DFT results

Compound; Symmetry; Functional; E_f [eV per atom]
Ta3MnFe8; R3m, rhombohedral; r²SCAN; -0.1